Relaxed structures from a DFT study of Ag on Zn's site next to a vacancy of Zn in ZnS (F-43m)

They can include metastable forms, forms that only their symmetry keeps from distorting, and reference structures, such as a clean host or a free molecule. Many lattices were held, and may come from another functional. Learned potentials proposed many of the starting structures, and made any amorphous part.

A supercell with the defect (1 Ag, 108 S and 106 Zn atoms, charge -1), relaxed in r2SCAN:
215
Lattice="0 16.1704 0 -16.1704 0 0 0 0 16.1704" pbc="T T T"
Zn -16.162 0.035 0.027
Zn -2.705 2.695 0.013
Zn -16.134 5.359 0.006
Zn -5.42 5.363 0
Zn -10.768 5.486 0.012
Zn -13.485 8.115 0.012
Zn -8.061 8.121 0
Zn -10.765 10.803 0.015
Zn -0.017 10.773 0.011
Zn -2.706 13.503 0.002
Zn -13.344 2.734 0.111
Zn -13.39 13.468 0.095
S -10.008 1.462 0.773
S -6.679 14.745 1.2
S -4.055 1.353 1.336
S -6.793 4.001 1.32
S -1.332 4.034 1.347
S -4.054 6.715 1.343
S -14.852 6.773 1.349
S -1.37 9.423 1.348
S -9.433 12.14 1.347
S -4.023 12.128 1.345
S -12.092 14.837 1.315
S -14.774 1.353 1.351
S -12.162 4.235 1.405
S -9.411 6.793 1.369
S -12.133 9.443 1.356
S -6.718 9.454 1.354
S -14.843 12.107 1.351
S -1.339 14.835 1.353
Zn -10.864 2.73 2.596
Zn -5.416 13.499 2.647
Zn -2.715 0.009 2.687
Zn -16.14 2.681 2.688
Zn -5.395 2.711 2.693
Zn -8.102 5.373 2.678
Zn -2.673 5.397 2.687
Zn -10.78 8.121 2.719
Zn -5.401 8.076 2.69
Zn -0.028 8.103 2.708
Zn -13.505 10.767 2.712
Zn -8.097 10.813 2.682
Zn -2.706 10.782 2.698
Zn -16.16 13.471 2.703
Zn -10.872 13.482 2.661
Zn -13.422 16.075 2.658
Ag -8.118 16.096 2.665
Zn -13.529 5.489 2.764
S -12.134 1.356 4.005
S -1.345 1.352 4.033
S -9.46 4.001 3.987
S -4.027 4.061 4.03
S -6.746 6.718 4.034
S -4.056 9.432 4.043
S -1.362 12.134 4.048
S -6.745 12.156 4.034
S -4.067 14.839 4.03
S -6.725 1.441 4.054
S -14.837 4.06 4.057
S -1.355 6.744 4.056
S -12.126 6.781 4.082
S -14.851 9.426 4.067
S -9.425 9.454 4.061
S -12.162 12.084 4.063
S -9.581 14.744 4.103
S -14.832 14.819 4.058
Zn -10.814 0.002 5.382
Zn -5.427 0.045 5.354
Zn -0.003 -0.001 5.383
Zn -13.464 2.684 5.36
Zn -8.087 2.711 5.385
Zn -2.701 2.694 5.376
Zn -10.78 5.363 5.36
Zn -5.394 5.376 5.386
Zn -0.017 5.395 5.413
Zn -13.487 8.107 5.424
Zn -8.09 8.076 5.379
Zn -2.713 8.095 5.396
Zn -10.791 10.793 5.413
Zn -5.411 10.804 5.369
Zn -0.021 10.796 5.404
Zn -13.478 13.463 5.387
Zn -8.133 13.498 5.365
Zn -2.72 13.5 5.375
S -14.822 1.355 6.732
S -9.444 1.354 6.725
S -4.045 1.355 6.735
S -12.128 4.034 6.729
S -1.35 4.034 6.748
S -9.437 6.715 6.725
S -4.043 6.73 6.737
S -6.737 9.432 6.724
S -1.355 9.43 6.749
S -4.051 12.137 6.729
S -6.75 14.839 6.714
S -1.356 14.83 6.738
S -6.749 4.061 6.753
S -14.825 6.731 6.76
S -12.129 9.428 6.769
S -14.834 12.126 6.754
S -9.435 12.128 6.757
S -12.165 14.832 6.759
Zn -13.494 0.008 8.097
Zn -8.093 0.009 8.065
Zn -2.702 0.014 8.078
Zn -16.151 2.699 8.086
Zn -10.768 2.695 8.075
Zn -5.404 2.694 8.08
Zn -13.464 5.371 8.089
Zn -8.093 5.396 8.107
Zn -2.693 5.387 8.087
Zn -10.783 8.053 8.086
Zn -5.384 8.095 8.067
Zn -0.005 8.084 8.099
Zn -13.486 10.778 8.097
Zn -8.082 10.781 8.075
Zn -2.704 10.797 8.076
Zn -10.779 13.503 8.074
Zn -5.405 13.5 8.06
Zn -0.01 13.484 8.084
S -12.122 1.351 9.435
S -6.747 1.351 9.435
S -1.344 1.36 9.436
S -9.433 4.034 9.448
S -4.032 4.034 9.43
S -6.723 6.744 9.425
S -1.336 6.721 9.444
S -14.821 9.421 9.448
S -9.432 9.423 9.409
S -4.031 9.43 9.425
S -12.119 12.125 9.42
S -6.732 12.134 9.417
S -1.346 12.128 9.434
S -14.826 14.823 9.448
S -9.428 14.835 9.441
S -4.042 14.83 9.424
S -14.802 4.026 9.458
S -12.121 6.705 9.454
Zn -10.753 0.035 10.789
Zn -5.397 -0.001 10.777
Zn -0.017 0.005 10.764
Zn -13.43 2.696 10.802
Zn -8.093 2.681 10.81
Zn -2.694 2.698 10.8
Zn -16.154 5.377 10.797
Zn -10.774 5.359 10.817
Zn -5.368 5.395 10.763
Zn -13.466 8.065 10.791
Zn -8.072 8.103 10.752
Zn -2.681 8.084 10.776
Zn -16.166 10.78 10.784
Zn -10.769 10.772 10.763
Zn -5.376 10.795 10.758
Zn -13.458 13.449 10.762
Zn -8.077 13.471 10.79
Zn -2.696 13.484 10.77
S -4.048 1.354 12.128
S -1.322 4.026 12.149
S -6.723 4.06 12.114
S -14.805 6.713 12.145
S -4.02 6.73 12.126
S -9.43 6.773 12.098
S -12.132 9.439 12.115
S -6.712 9.425 12.099
S -1.331 9.42 12.129
S -14.82 12.133 12.13
S -9.429 12.106 12.107
S -4.025 12.126 12.116
S -12.075 14.784 12.117
S -6.722 14.819 12.118
S -1.332 14.823 12.124
S -14.799 1.344 12.151
S -9.429 1.353 12.176
S -12.093 3.989 12.206
Zn -13.709 15.838 13.242
Zn -8.017 5.489 13.421
Zn -8.068 10.767 13.446
Zn -2.683 0.008 13.456
Zn -16.149 2.695 13.521
Zn -5.42 2.684 13.487
Zn -13.446 5.383 13.505
Zn -2.692 5.371 13.487
Zn -16.159 8.065 13.485
Zn -10.768 8.115 13.465
Zn -5.356 8.107 13.463
Zn -13.464 10.786 13.487
Zn -2.683 10.777 13.464
Zn -0.019 13.449 13.492
Zn -5.392 13.462 13.473
Zn -8.123 16.074 13.529
Zn -10.67 2.734 13.607
Zn -10.686 13.467 13.56
S -6.775 1.356 14.816
S -1.345 1.351 14.828
S -4.051 4.034 14.823
S -9.376 4.235 14.789
S -1.325 6.705 14.829
S -12.134 6.785 14.816
S -6.698 6.781 14.824
S -14.836 9.439 14.818
S -9.424 9.443 14.817
S -4.011 9.427 14.821
S -12.128 12.116 14.822
S -6.716 12.083 14.788
S -1.361 12.124 14.832
S -4.021 14.832 14.785
S -14.744 3.989 14.858
S -14.834 14.784 14.876
S -9.465 14.835 14.858
S -11.525 1.472 15.426
Zn -5.399 0.001 16.137
Zn -8.184 2.73 16.086
Zn -8.118 13.481 16.079
Zn -2.693 8.053 16.168
Zn -5.367 10.792 16.159
